{"compound": "cubic HfFeRhAl", "space_group": "F4̄3m", "method": "GGA-PBEsol", "lowest optical phonon at the zone centre (negative if imaginary) [cm⁻¹]": 196.8}
{"compound": "La6TaO12", "space_group": "R-3", "method": "SevenNet-l3i5 (machine-learned potential)", "lowest optical phonon at the zone centre (negative if imaginary) [cm⁻¹]": 79.64}